Computed values

ScSi on Si(001), with segregated Ca by DFT-r2SCAN → interfacial energy γ 0.75 J m-2
Ta₂Si/H-terminated diamond (100) metal-semiconductor junction by DFT-r2SCAN → interfacial energy γ 3.05 J m-2
ScPt₃/CdTe (110) metal-semiconductor junction by DFT-r2SCAN → interfacial energy γ 0.88 J m-2
TiSi/Si (100) metal-semiconductor junction, with Sc segregated at the interface by DFT-r2SCAN → interfacial energy γ 1.19 J m-2